{"compound": "Ir₂PtNiAl₄", "space_group": "P4mm", "method": "GGA-PBEsol", "remark": "without LO-TO splitting", "highest optical phonon frequency at Γ [cm-1]": 432}
{"compound": "Y₃NbRu₄", "space_group": "P4/mmm", "system": "Ni substituting for Ru (8-fold site), 1 in 16", "method": "HSE", "remark": "doubtful: it includes the strain energy of another functional's geometry", "ΔE_sub [eV]": -0.06}
{"compound": "U3Al2Si3", "space_group": "I4cm", "system": "Nb substituting for U (10-fold site), 1 in 12", "method": "AM05", "DOS near EF (about ±0.4 eV) [states/eV per atom]": 1.609}
{"compound": "In₃SbSe₂", "space_group": "I4/mmm", "system": "neutral Se self-interstitial, 30-atom cell", "method": "HISS", "DOS near EF (about ±0.4 eV) [states/eV per atom]": 0.250}
{"compound": "Ni₂AuZn", "space_group": "P4/mmm", "system": "Hg substituting for Zn, 1 in 8", "method": "AM05", "DOS near EF (about ±0.4 eV) [states/eV per atom]": 1.088, "spin polarization near the Fermi level [%]": -22.74, "net spin magnetisation per cell [Bohr magnetons]": 3.423, "largest local spin magnetic moment μ_spin [Bohr magnetons]": 0.233}
{"compound": "InGa₃P₂As₂", "space_group": "R3m", "system": "neutral antisite Ga on the P sublattice (site 3 of 4), 48-atom cell", "method": "PBE0", "remark": "doubtful: the moment doesn't fit the electron count, so bands are partly filled on this k-mesh", "calculated width of the largest electronic gap close to EF [eV]": 0.581, "calculated HOMO-LUMO energy gap ΔEHL [eV]": 0.000, "net spin magnetisation per cell [Bohr magnetons]": 1, "largest local spin magnetic moment μ_spin [Bohr magnetons]": 0.140}
{"compound": "ZrPt₂Se₄Te₂", "space_group": "Cm", "system": "2D sheet, 2 layers", "method": "r2SCAN+rVV10+SOC", "calculated band gap Eg [eV]": 0.00}
{"compound": "L12 Pt3Ag", "space_group": "Pm-3m", "method": "r²SCAN", "remark": "doubtful", "⟨vF⟩ [10⁵ m/s]": 4.140}
{"compound": "In3Se2", "space_group": "Fdd2", "system": "(100) surface, 6.1 Å film", "method": "HSEsol", "calculated band gap Eg [eV]": 0.00}
{"compound": "Nb4AlC3", "space_group": "P63/mmc", "system": "Li substituting for Al, 12.5% Li", "method": "GGA-PBEsol", "DOS near EF (about ±0.4 eV) [states/eV per atom]": 0.259}
{"compound": "SrCuO2", "space_group": "Cmcm", "system": "Mo substituting for Cu, 1 in 8", "method": "GGA-PBEsol", "DOS near EF (about ±0.4 eV) [states/eV per atom]": 0.222, "largest local spin magnetic moment μ_spin [Bohr magnetons]": 0.135}
{"compound": "Mg₂Rh₃Si (010)", "space_group": "Cmmm", "system": "19.0 Å film", "method": "r²SCAN", "mean nearest-neighbour distance [angstrom]": 2.548, "vertical distance between the film's topmost and bottommost nuclei [angstrom]": 17.38, "shortest interatomic contact [angstrom]": 2.461}
{"compound": "CaRh₂GeP (100)", "space_group": "I4mm", "system": "4.0 Å film", "method": "rVV10", "DOS near EF (about ±0.2 eV) [states/eV per atom]": 0.550}
{"compound": "Ga₈Te₃Se₃S₂", "space_group": "Cm", "method": "CAM-B3LYP", "calculated width of the largest electronic gap close to EF [eV]": 3.564, "calculated HOMO-LUMO energy gap ΔEHL [eV]": 3.564}
{"compound": "Mg₆PtAg₂ (10-11)", "space_group": "P-3m1", "system": "11.0 Å film", "method": "r²SCAN", "DOS near EF (about ±0.2 eV) [states/eV per atom]": 0.410}
{"compound": "ScPtZn", "space_group": "Cmcm", "system": "neutral interstitial B atom, 36-atom cell, from the pure elements", "method": "r²SCAN", "ΔEf [eV]": 1.53}
{"compound": "HfZrGe₂As₂", "space_group": "P4mm", "system": "neutral antisite Zr on the Hf sublattice, 24-atom cell, from the pure elements", "method": "r²SCAN", "ΔEf [eV]": -0.32}
{"compound": "AuAl (001)", "space_group": "P4/nmm", "system": "5.3 Å film", "expt.": "bulk AuAl (monoclinic B31, P21/m): band gap = 0 eV (metallic, no gap)", "method": "r²SCAN", "calculated band gap Eg [eV]": 0.00}
{"compound": "CoCrAs2", "space_group": "Pmn21", "system": "(100) surface, 3.5 Å film", "method": "HSE", "DOS near EF (about ±0.4 eV) [states/eV per atom]": 0.254, "spin polarization near the Fermi level [%]": 69.37, "largest local spin magnetic moment μ_spin [Bohr magnetons]": 3.266}
{"compound": "Nb2Mn3Pt", "space_group": "R-3m", "method": "vdW-DF3-opt1", "DOS near EF (about ±0.4 eV) [states/eV per atom]": 1.133}
{"compound": "YSc₄AlN₆", "space_group": "P2/m", "system": "neutral vacant N site (site 4 of 4), 24-atom cell, from the pure elements", "method": "GGA-PBEsol", "ΔEf [eV]": 3.79}
{"compound": "InSbS", "space_group": "C2/m", "method": "rVV10", "heat of formation [eV/atom]": -0.37}
{"compound": "TiP₄", "space_group": "C2/c", "method": "MS0", "heat of formation [eV/atom]": -0.44}
{"compound": "gamma-InSe", "space_group": "R3m", "system": "Zn substituting for Se (site 2 of 2), 1 in 14", "expt.": "undoped InSe (γ, R3m): band gap = 1.25 eV (single crystal, 298 K, PL peak energy, exfoliated multilayer flake about 20 nm thick, photoluminescence)", "method": "r2SCAN+D3(BJ)", "calculated width of the largest electronic gap close to EF [eV]": 0.288, "calculated HOMO-LUMO energy gap ΔEHL [eV]": 0.000}
{"compound": "P₂WO₈", "space_group": "P-1", "system": "S substituting for O (site 4 of 6), 1 in 32", "method": "optB88-vdW", "remark": "doubtful: it includes the strain energy of another functional's geometry", "ΔE_sub [eV]": 3.86}
{"compound": "Ge2Sb4STe7", "space_group": "Pm", "method": "rVV10", "remark": "without LO-TO splitting", "highest optical phonon frequency at Γ [cm-1]": 207}
{"compound": "TaNb₃Co₆Cu₂", "space_group": "Cm", "system": "neutral interstitial O atom, 36-atom cell", "method": "vdW-DF2", "DOS near EF (about ±0.4 eV) [states/eV per atom]": 1.167}
{"compound": "Au₂Al (001)", "space_group": "I4₁/amd", "system": "5.7 Å film", "method": "GGA-PBEsol", "WF [eV]": 4.91}
{"compound": "BaAu₄As₂", "system": "(100) surface slab, about 12 Å thick (on the ordered crystal's own axes), with Hg for the outermost Au", "method": "rev-vdW-DF2", "calculated band gap Eg [eV]": 0.00}
{"compound": "ZrAuGa", "system": "(11-20) surface slab, about 9 Å thick, with Ag for the outermost Au", "method": "HSE", "WF [eV]": 4.39}
{"compound": "YScPd₂Ga₂ (11-20)", "space_group": "P-3m1", "system": "8.8 Å film", "method": "r²SCAN", "mean nearest-neighbour distance [angstrom]": 2.656, "vertical distance between the film's topmost and bottommost nuclei [angstrom]": 6.889, "shortest interatomic contact [angstrom]": 2.519}
{"compound": "Ba₄SrSn₃O₁₂", "space_group": "Im-3m", "method": "MS1", "DOS near EF (about ±0.4 eV) [states/eV per atom]": 0.781}